cubic Ga3AlP4 (space group P-43m) by DFT (PBE) -> energy of mixing ΔE_mix (reference states: GaP and AlP, both in space group F-43m) 2.525 meV per atom